First-principles data

Task: estimate the optPBE-vdW result for the (11-20) surface of BaYZn2Ge2 [P-3m1] (8.5 Å film) (remark: doubtful: it includes the strain energy of another functional's geometry).
Answer: surface formation energy 0.91 J/m2

Task: estimate the r2SCAN+D3(BJ) result for the (10-10) surface of Al2O3 [P63/mmc] (7.8 Å film).
Answer: surface formation energy 1.85 J/m2
In experiments on Al2O3 (phase not stated), the mean surface energy is 0.905 J/m² (polycrystal).

Task: estimate the rev-vdW-DF2 result for the FeAs4 (001) surface [C2/m] (thickness t = 4.6 Å) (remark: doubtful: it includes the strain energy of another functional's geometry).
Answer: surface formation energy 1.10 J/m2

Task: estimate the LDA result for the (110) surface of TaWGe2Si2 [P4/mmm] (11.6 Å film) (remark: doubtful: it includes the strain energy of another functional's geometry).
Answer: surface formation energy 2.27 J/m2

Q: What does HISS give for the Ag5Al (010) surface [Cmmm] (thickness t = 6.0 Å) (remark: doubtful: it includes the strain energy of another functional's geometry)?
A: The surface formation energy is 0.97 J/m2.

Q: What does r²SCAN give for the B2PAs (110) surface [I-42d] (thickness t = 9.8 Å)?
A: The surface formation energy is 1.83 J/m2.

Q: What does PBEsol+U give for the Ba2CoB2O6 (010) surface [C2/m] (thickness t = 7.9 Å) (remark: not the ground state; doubtful: it includes the strain energy of another functional's geometry)?
A: The surface formation energy is 1.03 J/m2.

Task: estimate the TM result for the (10-10) surface of CrFe3Sb4 [P-3m1] (10.2 Å film) (remark: doubtful: it includes the strain energy of another functional's geometry).
Answer: surface formation energy 1.43 J/m2

Q: What does MACE-MPA-0 (machine-learned potential) give for the SnZnGe2O6 (010) surface [C2/c] (thickness t = 10.2 Å)?
A: The surface formation energy is 0.57 J/m2.

Task: estimate the LDA result for the Cs2IrOCl5 (001) surface [Cmcm] (thickness t = 17.3 Å) (remark: doubtful: it includes the strain energy of another functional's geometry).
Answer: surface formation energy 0.16 J/m2

Task: estimate the N12-SX result for the (110) surface of NiTaO4 [I41md] (7.0 Å film) (remark: doubtful: it includes the strain energy of another functional's geometry).
Answer: surface formation energy 0.99 J/m2

Q: What does PBEsol give for the In2VO5 (001) surface [Cmcm] (thickness t = 15.4 Å)?
A: The surface formation energy is 0.69 J/m2.